gas-phase dissociation CF3CH2 → CH2=CF2 + F, parent molecule: 2,2,2-trifluoroethyl radical by r²SCAN-D4//ωB97X-D3(BJ) (remark: not checked against measurements) => bond dissociation energy at 0 K 2.86 eV
Mg_Ti–V_O defect complex at the 180° (100) domain wall in tetragonal PbTiO3, with a and b clamped to SrTiO3, charge 0, defect at (0.5, 0.5, 0.5) and (0.5, 0, 0.5) of the non-polar parent's cell, one defect per 65 Å² of wall by r²SCAN on r²SCAN+rVV10 geometries (remark: not checked against measurements) => defect-to-DW binding energy (positive means attraction) 0.480 eV, energy difference between the two domains (absolute value) 0.001 eV